Calculated properties

| Crystal | Space group | Method | E_f [eV atom⁻¹] |
|---|---|---|---|
| LiCoGa2 | Fm-3m | GGA-PBE | -0.3 |